| Compound | Space group | System | Theory | Result |
|---|---|---|---|---|
| FeNi4Zn3 | #123 | - | DFT-r2SCAN | atomic volume 12 Å³/atom |
| LaNiGa | P21/c | (100) surface, no spin | DFT-r2SCAN | WF 2.9 eV |